With DFT (PBEsol), we obtain for Ta2Nb7 [C2/m] a wavenumber of the lowest-lying optical phonon at the Brillouin zone centre (negative if imaginary) of 83.54 cm-1. Calculations on Pb3Y [Pm-3m] with rev-vdW-DF2 yield a wavenumber of the lowest-lying optical phonon at the Brillouin zone centre (negative if imaginary) of 62.16 cm-1. Calculations on Pb3Pt2 [P-3m1] with DFT (PBEsol) yield a wavenumber of the lowest-lying optical phonon at the Brillouin zone centre (negative if imaginary) of 42.33 cm-1. With MACE-MPA-0 (machine-learned potential), we obtain for Cd4Ni3 [R-3m] a wavenumber of the lowest-lying optical phonon at the Brillouin zone centre (negative if imaginary) of 57.39 cm-1. Calculations on gray As [R-3m] (-2% uniaxial strain along [1-100]) with rVV10 yield a wavenumber of the lowest-lying optical phonon at the Brillouin zone centre (negative if imaginary) of 179.7 cm-1. Calculations on NSc4Zr [C2/c] with MACE-MPA-0 (machine-learned potential) yield a wavenumber of the lowest-lying optical phonon at the Brillouin zone centre (negative if imaginary) of 91.70 cm-1. With SevenNet-0+D3(BJ) (machine-learned potential), we obtain for Br4KSb [C2/m] a wavenumber of the lowest-lying optical phonon at the Brillouin zone centre (negative if imaginary) of -52.43 cm-1. With PET-OMat-S (machine-learned potential), we obtain for Fe3Mn4Pt [Pmmm] a wavenumber of the lowest-lying optical phonon at the Brillouin zone centre (negative if imaginary) of 81.42 cm-1. With SevenNet-l3i5 (machine-learned potential), we obtain for CoNi4Pt3 [C2/m] a wavenumber of the lowest-lying optical phonon at the Brillouin zone centre (negative if imaginary) of 64.85 cm-1. With MACE-MPA-0 (machine-learned potential), we obtain for VPd6In [P4/mmm] a wavenumber of the lowest-lying optical phonon at the Brillouin zone centre (negative if imaginary) of 93.08 cm-1. With PET-MAD-S 1.6 (machine-learned potential), we obtain for B6Hf2Mg [P6/mmm] a wavenumber of the lowest-lying optical phonon at the Brillouin zone centre (negative if imaginary) of 146.3 cm-1. Calculations on Ni3ScZr2 [Immm] with MACE-MPA-0 (machine-learned potential) yield a wavenumber of the lowest-lying optical phonon at the Brillouin zone centre (negative if imaginary) of 80.36 cm-1. With PET-OMat-S+D3(BJ) (machine-learned potential), we obtain for HfS4Se6Sn4 [P3m1] a wavenumber of the lowest-lying optical phonon at the Brillouin zone centre (negative if imaginary) of 13.00 cm-1. With r²SCAN+D3(BJ), we obtain for C6H5N3OS [P2_1] (at 4 GPa) a wavenumber of the lowest-lying optical phonon at the Brillouin zone centre (negative if imaginary) of 27.60 cm-1. With MACE-MPA-0 (machine-learned potential), we obtain for Pd3Si4 [R-3m] a wavenumber of the lowest-lying optical phonon at the Brillouin zone centre (negative if imaginary) of 60.30 cm-1. With Stillinger-Weber (force field), we obtain for Hg2S4TeZn3 [Imm2] a wavenumber of the lowest-lying optical phonon at the Brillouin zone centre (negative if imaginary) of 38.31 cm-1. Calculations on AlGaInSb3 [Cm] (under uniaxial strain of +3% in the [001] direction, other dimensions fixed) with HSE06 hybrid DFT yield a wavenumber of the lowest-lying optical phonon at the Brillouin zone centre (negative if imaginary) of 53.50 cm-1. With HSE06+D3(BJ), we obtain for C18H10F3NO6S4 [P-1] (at 2 GPa) (remark: doubtful: the cell isn't fully relaxed) a wavenumber of the lowest-lying optical phonon at the Brillouin zone centre (negative if imaginary) of 22.96 cm-1. With MACE-MPA-0 (machine-learned potential), we obtain for La4SnSbTe2 [P2/m] a wavenumber of the lowest-lying optical phonon at the Brillouin zone centre (negative if imaginary) of 54.83 cm-1. With PET-OMat-S (machine-learned potential), we obtain for OPdS2Sr [Cmcm] a wavenumber of the lowest-lying optical phonon at the Brillouin zone centre (negative if imaginary) of -129.6 cm-1. Calculations on As2GePb [P-4m2] with PET-OMat-S (machine-learned potential) yield a wavenumber of the lowest-lying optical phonon at the Brillouin zone centre (negative if imaginary) of 41.39 cm-1. With PET-MAD-S 1.6 (machine-learned potential), we obtain for Pb3Si2Sn5 [Imm2] a wavenumber of the lowest-lying optical phonon at the Brillouin zone centre (negative if imaginary) of 21.08 cm-1. Calculations on C32H30O8S2 [P-1] (at 0.5 GPa) with r²SCAN+D3(BJ) yield a wavenumber of the lowest-lying optical phonon at the Brillouin zone centre (negative if imaginary) of 36.77 cm-1. With HSE06 hybrid DFT, we obtain for CuTe4Ti2 [C2/m] a wavenumber of the lowest-lying optical phonon at the Brillouin zone centre (negative if imaginary) of 63.30 cm-1.